Within DFT-LDA, tetragonal intermetallic Ca<sub>2</sub>ZnSn in P4/mmm is found to have a DOS near E<sub>F</sub> (about ±0.2 eV) of 0.347 states/eV per atom and a Fermi velocity averaged over the Fermi surface of 7.363 10⁵ m/s.
Within SCAN+rVV10, trigonal Cd1 Ge2 Se1 Te2 in P3m1 is found to have a V/N of 25.3 Å³ per atom.
Within r2SCAN meta-GGA, trigonal strontium tin fluoride (SrSnF<sub>6</sub>) in P312 (under +1.8% shear between [11-20] and [1-100]) is found to have an energy difference ΔE with respect to the unstrained lattice of 0.099 meV/atom and a stress in shear of 0.105 GPa.
tetragonal intermetallic Zr<sub>2</sub>TiAu in P4/mmm was studied in WC, where its DOS near E<sub>F</sub> (about ±0.2 eV) equals 0.849 states/eV per atom and its Fermi velocity averaged over the Fermi surface equals 2.727 10⁵ m/s.
Within GW (G₀W₀@HSE06), tetragonal PbMgCs₂Te₄ in I4̄2m is found to have a calculated E<sub>g</sub>^dir of 1.866 eV.
Within PET-OMAD-S (machine-learned potential), tetragonal ordered In<sub>0.5</sub>Al<sub>0.5</sub>Sn in P4/mmm (remark: doubtful: it relaxed to a cell whose proportions differ from the given one's by over 8%) is found to have a K<sub>0</sub> of 52 GPa.
Within DFT-LDA, Si2Te3S in C2 is found to have an enthalpy of mixing ΔH<sub>mix</sub> from the I-42d end members SiS<sub>2</sub> and SiTe<sub>2</sub> of 21.91 meV/atom.
hexagonal intermetallic Ti<sub>2</sub>PdAgAl<sub>2</sub> in P-6m2 was studied in PBEsol+SOC, where its DOS near E<sub>F</sub> (about ±0.2 eV) equals 0.826 states/eV per atom.
tetragonal sodium tellurate(VI) (Na<sub>2</sub>TeO<sub>4</sub>) in I4/mmm was studied in DFT (PBEsol) (remark: without LO-TO splitting), where its maximum zone-center phonon frequency (no LO-TO splitting) equals 742 cm⁻¹.
Within mTASK, orthorhombic Al5 N2 P1 Sb2 in Imm2 is found to have a DOS near E<sub>F</sub> (about ±0.2 eV) of 0.235 states/eV per atom.
Within HSE06 hybrid DFT, Zr5Ru3 in P4/mmm (-0.75% uniaxial strain along [110]) is found to have a minimum optical phonon frequency ω<sub>min</sub> at the Γ point (imaginary modes negative) of 64.84 cm⁻¹.
cubic Mn<sub>2</sub>FeGa was studied in r2SCAN meta-GGA, where its Fermi velocity averaged over the Fermi surface equals 2.327 10⁵ m/s and its maximum local spin moment equals 3.318 Bohr magnetons.